First-principles data

DFT-PBEsol predicts that Rh(Nb) (12-fold site) in Nb5Te4 (I4/m) (1/15 substitution) has a density of states within about 0.4 eV of the Fermi level of 0.534 states/eV per atom. DFT-HSE06 predicts that CsBrClF (P63mc) has an energy of formation of -1.48 eV/atom. DFT-r2SCAN gives a (010)-oriented surface of Al4TaTi (Cmcm) (18.2 Å thick film) a work function of 4.15 eV. BLYP+SOC gives a (001)-oriented surface of RuTl2Cl2Br4 (C2/m) (5.8 Å thick film) a net moment of 0.22 μB/atom. PET-OMat-S (machine-learned potential) predicts that ScInAl (P-6m2) has an energy of formation of -0.35 eV/atom. DFT-r2SCAN predicts that a (001)-oriented surface of ZrMg (P4/nmm) (9.5 Å thick film) has a surface energy of 0.94 J/m2. DFT-r2SCAN gives Ti(In) in wolframite-type indium orthovanadate (P2/c) (1/4 substitution) a substitution energy of -4.05 eV. DFT-PBEsol gives B(i)^{0} in cubic Laves phase ThMg2 (24 atoms/cell) a density of states within about 0.4 eV of the Fermi level of 0.903 states/eV per atom. r²SCAN-L predicts that a neutral S vacancy (site 6 of 10) in NbW4S10 (Cm) (30-atom cell, from the pure elements) (remark: doubtful: it includes the strain energy of another functional's geometry) has a defect formation energy of 2.98 eV. rVV10 gives W substituting for Mo (next to 3 S and 3 Se) in TaMoS3Se (P1) (1 in 4) a substitution energy of 0.30 eV. DFT (LDA) predicts that La substituting for Pu in PuRu2Si2 (I4/mmm) (1 in 5) (remark: doubtful: it includes the strain energy of another functional's geometry) has a substitution energy of -0.65 eV. DFT-r2SCAN predicts that Fe substituting for Al in Ca2LaAlN (P2/m) (1 in 6) has a lattice constant a of 4.918 Å, a lattice constant b of 4.926 Å, a lattice constant c of 5.046 Å, a mean distance from the doped site to its 12 nearest neighbours of 3.534 Å and a change in volume per atom of -0.259 %. MS-PBEl gives a (100)-oriented surface of AuNb (Cmme) (7.2 Å thick film) a density of states within about 0.2 eV of the Fermi level of 0.635 states/eV per atom. MGGAC gives V5Si (Cmmm) a density of states within about 0.2 eV of the Fermi level of 0.781 states/eV per atom. vdW-DF3-opt2 gives Sr2AgAl (P21/m) (remark: doubtful: it includes the strain energy of another functional's geometry) an energy of formation of -0.24 eV/atom. optB88-vdW predicts that a (11-20)-oriented slab of ordered Mg0.25Zn0.75Te (thickness of about 11 Å, with substitution of the outermost Te by Se) has an ionization energy of 5.52 eV. optB86b-vdW gives a (001)-oriented surface of strontium zirconium trioxide (C2/c) (11.1 Å thick film) (remark: doubtful: it includes the strain energy of another functional's geometry) a surface energy of 1.14 J/m2. DFT-PBEsol predicts that ordered Sc0.5Ga0.5N (Cm) has a volume of 12.3 Å³/atom. PBEsol+DMFT gives Cu2MnGe (Cmcm) a largest lasting moment of a d shell in the paramagnet of 3.109 μB and a largest instantaneous moment of a d shell of 3.338 μB. r²SCAN+rVV10 gives RuLa4Mg (F-43m) (remark: doubtful: it includes the strain energy of another functional's geometry) an energy of formation of -0.22 eV/atom. DFT-r2SCAN gives Vac(Mg)^{0} in Rh2Sc3Mg3 (P-62m) (24 atoms/cell) a mean outward shift of the defect site's first shell of neighbours of -0.004 Å and a largest shift of a host atom of 0.168 Å. DFT-r2SCAN predicts that a (100)-oriented surface of ordered Ba0.5Sr0.5MgBi2 (I4mm) (6.9 Å thick film) has a work function of 3.94 eV. DFT-PBEsol predicts that ordered Cs2PdTe0.5Se1.5 (Pm) has a mean electron mass of 0.70 m_e. revPBE0 predicts that H(i)^{0} in sodium trithiophosphate (Cmc21) (32 atoms/cell) (remark: doubtful) has a calculated widest gap near the Fermi level of 2.221 eV. mBEEF predicts that S substituting for As in In3Al3P2As4 (C222) (12.5% S) has a calculated widest gap near the Fermi level of 1.389 eV and a calculated gap between filled and empty levels of 0.000 eV. DFT-PBEsol gives a (100)-oriented surface of Ni4CaGe6 (I-42m) (9.4 Å thick film) a density of states within about 0.2 eV of the Fermi level of 0.543 states/eV per atom. r²SCAN+D3(BJ)-ATM predicts that F(O) (4-fold site) in MoNa4N2O2 (P-1) (1/8 substitution) (remark: doubtful: differences from other cells or methods may come from unequal k-meshes, smearings or other settings) has a largest spin moment on one atom of 0.305 μB. DFT-PBEsol predicts that Vac(Ti)^{0} in PdTi2N (P63/mmc) (32 atoms/cell) has a density of states within about 0.4 eV of the Fermi level of 0.745 states/eV per atom. DFT (LDA) predicts that Vac(Sb)^{0} (site 6 of 6) in AlGa5Sb6 (Pm) (24-atom host supercell, chemical potentials taken from the elemental phases) (remark: doubtful: it includes the strain energy of another functional's geometry) has a defect formation energy of 3.08 eV. DFT-r2SCAN gives ordered MgIn0.8Al0.2 (P4/mmm) a volume of 22.0 Å³/atom. DFT-HSE06 gives Ca(Sr) in Sr2H3NO6 (P-62m) (1/4 substitution) (remark: doubtful: it includes the strain energy of another functional's geometry) a substitution energy of 0.16 eV. DFT-r2SCAN gives a (001)-oriented surface of ScAsSe (Pnma) (18.1 Å thick film) a surface energy of 0.66 J/m2.